First-principles data

When the (100) surface plane of Ir₃Pt in I4/mmm, no. 139 (d_slab = 5.8 Å) is calculated with HSE06, the computed band gap is 0.0 eV.
When the (101) surface plane of V₅Se₄ in I4/m, no. 87 (d_slab = 9.2 Å) is calculated with HSE06, the computed band gap is 0.0 eV.
When the neutral Pd vacancy (V_Pd) in Y₃RhPd₂InSn₂ in Cm, no. 8 (27-atom supercell, elemental reference states) is calculated with HSE06 (remark: doubtful: it includes the strain energy of another functional's geometry), the formation energy is 2.5 eV.
When a neutral O interstitial in SrPO3F in P21/c (24-atom cell, from the pure elements) is calculated with r2SCAN+D4, the formation energy is 2.2 eV.
When a neutral Pt-on-Al antisite (Pt_Al) (next to 6 Al, 1 Ni, 3 Pt and 4 Rh) in Rh₂PtNiAl₄ in R-3m, no. 166 (32 atoms/cell) is calculated with r2SCAN, the mean outward shift of the defect site's first shell of neighbours is 0.032 Å and the largest shift of a host atom is 0.297 Å.
We ran PBEsol on the (101) surface plane of tetragonal NaAlH₄ (d_slab = 13.5 Å) and found that its computed smallest direct gap is 4.324 eV.
We ran r2SCAN on HfMoN₂ in P312, no. 149 and found that its density of states within about 0.4 eV of the Fermi level is 0.319 states/eV per atom.
When Zr₂CoGe in P2₁/m, no. 11 is calculated with r2SCAN, the lattice constant a is 5.421 Å, the lattice constant b is 3.749 Å, the lattice constant c is 7.501 Å, the density is 7.334 g/cm³, the mean distance to the nearest neighbour is 2.552 Å and the β of the conventional cell is 111.1 °.
We ran r2SCAN on a substitutional C impurity at the As site (C_As) in Al₃BP₃As in Pmm2, no. 25 (1 in every 4 substituted) and found that its computed widest gap near the Fermi level is 1.065 eV and its computed gap between filled and empty levels is 0.000 eV.
We ran r2SCAN on the neutral In self-interstitial (Inᵢ) in In₃Al₂NP₄ in Cm, no. 8 (30 atoms/cell) and found that its net spin moment of the cell is 1 μB.
We ran PET-OMat-S (machine-learned potential) on the (11-20) surface of ZrNbCAs in P-3m1 (6.7 Å film) and found that its surface energy is 2.0 J/m2.
We ran LDA on Ti₅IrGa₂ in I4/mmm, no. 139 and found that its density of states within about 0.2 eV of the Fermi level is 0.699 states/eV per atom.
When Fe₄B₃ in C2/c, no. 15 is calculated with SevenNet-l3i5 (machine-learned potential), the volume is 9 Å³/atom.
When the (10-10) surface plane of Sc₆ZnTe₂ in P-62m, no. 189 (d_slab = 13.3 Å) is calculated with BEEF-vdW, the work function is 3.6 eV.
When Ta₂Ti₃WRu₆ in Immm, no. 71 is calculated with r2SCAN, the computed band gap is 0.0 eV.
We ran HSE06 on a substitutional Mn impurity at the Si site (Mn_Si) (site 5 of 8) in Si₈Ge₅Sn₃ in P3m1, no. 156 (1 in every 24 substituted) (remark: doubtful: the moment doesn't fit the electron count, so bands are partly filled on this k-mesh) and found that its computed gap between filled and empty levels is 0.000 eV, its net spin moment of the cell is 4 μB and its largest spin moment on one atom is 4.146 μB.